Calculated properties

- intermediate of the gas-phase protolysis SiH(N(CH3)2)3 + HI → SiHI(N(CH3)2)2 + HN(CH3)2, spin multiplicity 1, reacting bonds limited to the existing Si-N and the new H-N: PBE0-D3(BJ)//ωB97X-D3(BJ) (remark: not checked against measurements) enthalpy at 298 K relative to the separated reactants -71.6 kJ/mol
- the reaction Cu(hfac)2(g) + 4 H2O(g) → Cu(s) + Hhfac(g) + 3 CO2(g) + C2H2(g) + 6 HF(g), Hhfac: hexafluoroacetylacetone (enol), hfac: hexafluoroacetylacetonate: ωB97M(2) with measured sublimation enthalpies (remark: the same calculation in ωB97M-V missed its lab check) reaction enthalpy at 298 K -0.86 eV
- InAlP2:Sn (P-4m2, [Sn] = 3.4×10²⁰ cm⁻³, 3.12% of In sites), periodically doped ordered alloy, neutral impurities, r2SCAN cell parameters from before doping, excluding SOC: TASK on r²SCAN geometries (remark: not checked against measurements; its carriers are neither clearly free nor bound) shift of the valence band edge on doping (aligned at the host's cores) -0.014 eV, spectral weight kept by the valence band edge 99 %, share of the valence band edge on Sn 0.2 %, spin splitting of the valence band edge (minority minus majority) 0.003 eV, shift of the conduction band edge on doping (aligned at the host's cores) -0.039 eV, spectral weight kept by the conduction band edge 98 %
- GaN, magnesium substitutional on gallium paired with the beryllium interstitial, charge +1, atom: Mg with 4 N at 1.95 to 2.11 Å and 1 Be at 2.26 Å, part of the defect: PBEsol ΔSCF on r²SCAN geometries (remark: such values missed their lab check, which had only other elements; the frozen core may make Mg's shifts 10 to 20% too large) core-level Mg 2p binding-energy shift (relative to Mg on Ga's site at charge -1) 1.25 eV
- amorphous InGaZnO4 with 6.9 OH per nm², band of the bend of OH bonded to In and Zr (the 2nd highest in wavenumber of 3 such; one mode per cell) at the reacting site after the step O-ZrCl3* + H2O → O-ZrCl2(OH)* + HCl (earlier: ZrCl4 binds at O-H and loses Cl as HCl), 1.2 nm² cell: PBEsol (remark: not checked against measurements; one small patch, and a learned potential made the glass; other bonds also changed, which the equation doesn't show; the product may have lower forms; rough, from few k-points) infrared intensity (per cell, summed over both in-plane directions) 14 km/mol
- wurtzite CdS (P63mc) with an In-for-Cd substitution level of 1.39%, 2.8×10²⁰ per cm³, ordered doping with neutral centers, lattice parameters constrained to undoped r2SCAN+rVV10 values, excluding spin-orbit coupling: r2SCAN (remark: not checked against measurements) number of free electrons per dopant 1
- one Br atom on free-standing graphene with a divacancy rebuilt as three pentagons and three heptagons: rev-vdW-DF2 on r²SCAN+rVV10 geometries (remark: r2SCAN+rVV10 missed the one such barrier measured; bonds of the sheet break open; partly strain, at r2SCAN+rVV10's lattice constant) energy relative to the free atom (at the transition state for passing through) 7.16 eV, energy relative to ½ Br2 (at the transition state for passing through) 8.39 eV, energy relative to an adatom on the pristine sheet (at the transition state for passing through) 8.02 eV
- amorphous Ga-Zn oxide (Ga:Zn = 2:1), H atom (of a hydroxyl; nearest O at 0.971 and 2.38 Å; its O has Ga at 1.87 Å (which has 4 O), Ga at 2.03 Å (5 O)) at interstitial H (charge -1; as a hydroxyl; nearest metals Ga at 2.4 Å, Ga at 2.6 Å, Ga at 2.8 Å, Ga at 2.9 Å and Ga at 3.1 Å): HSE06 on r²SCAN geometries (remark: such values missed their lab check, which had only other elements; a learned potential made the glass; metals trap two of the electrons) quadrupole coupling C_Q of ²H 0.281 MHz, field-gradient asymmetry η 0.06
- clean (110) facet of NiAl, ordered monolayer of the thiol C18H38S (R-SH → RS* + ½ H2, R = octadecyl), 1-molecule cell, 4.33 molecules/nm²: rev-vdW-DF2 (remark: this kind of calculation missed its lab check; such tilts were far too large) tilt of the tails from the surface normal 40 degrees
- hexagonal La2O3 in P-3m1, Cr on La's site, net spin 1 μB at charge +2 and 2 μB at charge +1: DD-r²SCAN (remark: such barriers missed their lab check, and real ones can be far lower) classical capture barrier from the configuration-coordinate curves (electron capture at charge +2) 2.13 eV, Marcus capture barrier (electron capture at charge +2) 2.05 eV
- unsupported (100) nanosheet comprising 8 cationic layers of t-Hf0.5Zr0.5O2 (P42/nmc), Miller indices referred to a 3.6 × 3.6 × 5.2 Å cell, alternating Hf and Zr planes, 1 NH3 adsorbed per 37 Å² cell on each surface: one-shot HSE06 on r²SCAN+rVV10 orbitals and geometries (remark: this method missed its lab check; it may have no barrier to the lower form; sensitive to the arrangement of H; only metastable; the k-mesh can miss a band edge) ionisation energy (from the bulk band edge, mean of both faces) 7.04 eV
- hydrogen-terminated silicon (100) in the 2×1 reconstruction (one H at each end of every dimer), one impact of a neutral 5 eV H atom, θ_i = 0°, b = 1.92 Å from Si at −1.2 Å and 0.14 Å from Si at −2.5 Å relative to the top, T_slab = 0 K, depth positive below the host's top atom and negative above: r²SCAN molecular dynamics (remark: one trajectory, not a mean) kinetic energy of the slab (at 0.3 fs) 0.00 eV, kinetic energy of the slab (at 2.3 fs) 0.00 eV, kinetic energy of the slab (at 4.3 fs) 0.00 eV, kinetic energy of the slab (at 6.3 fs) 0.00 eV, kinetic energy of the slab (at 8.3 fs) 0.00 eV, kinetic energy of the slab (at 10.3 fs) 0.00 eV